Simulation summary

rutile germania, Hᵢ center, charge state +1, free-carrier scattering neglected, directionally averaged / r2SCAN + T-matrix and Boltzmann transport (remark: this method missed its lab check on dopants that give free carriers; the defect's scattering is probably a little low) / lattice thermal conductivity at room temperature for a defect concentration of 1 × 10¹⁷ cm⁻³: 53.5 W m⁻¹ K⁻¹ / phonon thermal conductivity at room temperature and a defect density of 1 × 10¹⁸ cm⁻³: 53.5 W m⁻¹ K⁻¹ / kL (300 K, defect conc. 1e19 cm⁻³): 53.0 W m⁻¹ K⁻¹ / κ_latt(300 K) at a defect concentration of 1×10²⁰ cm⁻³: 49.1 W m⁻¹ K⁻¹ / phonon thermal conductivity at room temperature and a defect density of 1 × 10²¹ cm⁻³: 32.7 W m⁻¹ K⁻¹
decomposition of surface-bound Al(C₂H₅)₂ to surface-bound Al(C₂H₅) and C₂H₅ on aluminum-terminated NiAl(100) / RPBE//rev-vdW-DF2 (remark: this method puts whole depositions too far uphill) / energy of reaction with all species adsorbed separately: -1.02 eV
otherwise Cl-saturated Ge(001)(2×1), reaction AsH2C(CH3)3(g) → AsHC(CH3)3* + H* (dissociative adsorption) at the two atoms of one dimer (bare Ge and bare Ge), lateral cell area of 2.56 nm² / r2SCAN+rVV10 (remark: this method missed its lab check on barriers) / Ea from the adsorbed state: 0.95 eV / apparent barrier referenced to separated reactants: -0.96 eV / reverse activation energy: 1.04 eV
amorphous In-Ga-Zn oxide (In:Ga:Zn = 1:4:1), O atom (bonded to 1 In and 2 Ga; 2.96 Å from the defect) at interstitial H (charge -1; as a hydroxyl; nearest metals Ga at 2.5 Å, In at 2.7 Å, In at 2.8 Å, In at 3.2 Å and Ga at 3.2 Å) / HSE06 on r2SCAN geometries (remark: such values missed their lab check; a learned potential made the glass; metals trap two of the electrons, and in HSE06 such forms are almost never as stable as charge +1) / nuclear quadrupole coupling constant C_Q of ¹⁷O: 5.73 MHz
*CHOH → *HCO + *H on Mo₅Si₃(110) (Si-terminated) / optB88-vdW//rev-vdW-DF2 (remark: the same calculation in rev-vdW-DF2 missed its lab check) / activation barrier relative to the adsorbed reactant: 0.81 eV
wurtzite gallium(III) nitride, Cd(Ga)-Si(Ga) pair, charge +1, spin 1/2, about C1 symmetry, nucleus: Ga with 4 N at 1.93 to 1.97 Å, 5.16 Å from the atom with the most spin / r2SCAN on HSE06 geometries (remark: the isotropic part lacks core polarization; in a test radical the isotropic part was over 25% off the all-electron value) / Fermi contact term for ⁶⁹Ga: -23.1 MHz / anisotropic part (A∥ − a_iso)/2 of the ⁶⁹Ga hyperfine interaction: 2.77 MHz
hexagonal tantalum disilicide (P6₂22), Pdᵢ center / RPBE on r2SCAN geometries (remark: not checked against measurements) / Pd defect formation energy (reference: elemental bulk Pd): 2.94 eV
SiH₂Cl₂ adsorbed on the clean InAs(110) surface, adsorbed as the whole molecule, 0.64 per square nanometre / r2SCAN+rVV10 (remark: at best metastable, as a reacted form is lower in r2SCAN+rVV10) / q_ads (Bader, net): -0.01 e / change in vacuum level on adsorption: -0.47 eV
gas-phase dissociative attachment (e + ScCl₂(NiPr₂) → NiPr₂⁻ + ScCl₂) / PBE0-D3(BJ)//ωB97X-D3(BJ) (remark: not checked against measurements) / thermochemical onset at 0 K: 3.37 eV
β-Si3N4(0001) with 6.0 NH2 and 6.0 NH per nm², N atom (in Cl2H3N2Si; bonded to H, N and Si) of the adsorbed product of the step N-SiCl3* + N2H4 → N-SiCl2(NHNH2)* + HCl (earlier: SiCl4 binds at N-H and loses Cl as HCl), coverage 0.67 per nm² / r2SCAN ΔSCF on r2SCAN+rVV10 geometries (remark: not checked against measurements; the product may have lower forms) / BE(N 1s) − BE(N 1s, N bonded to 2 H and N in N₂H₄ gas): -1.98 eV / ΔBE_initial-state(N 1s) vs. N bonded to 2 H and N in N₂H₄(g): -0.02 eV / N 1s BE shift due to final-state effects (ref. N bound to 2 H and N in N₂H₄ vapour): -1.96 eV
supported Sb_4 cluster on bare MgO(100), most stable structure located, not reacted with the substrate / rev-vdW-DF2 (remark: the same calculation in r2SCAN+rVV10 missed its lab check) / cluster binding energy per atom vs. separated adatoms on the surface (positive = bound): 1.87 eV / binding energy of one atom to the rest of the adsorbed cluster, relative to an isolated adatom (positive if bound): 2.90 eV / Eb/n relative to isolated gas-phase atoms (positive = bound): 2.57 eV / E_2 + E_2 − EN (adsorbed clusters, N the total number of atoms): 2.57 eV
Bi at the Σ19 (116)[11̄0] symmetric tilt grain boundary in bcc Mo, solute on the Mo site 1.6 Å away from the interface plane, boundary area of 0.61 nm² per solute atom / r2SCAN (remark: this method missed its lab check) / E_seg relative to a substitutional site in bulk Mo (negative if bound): -1.98 eV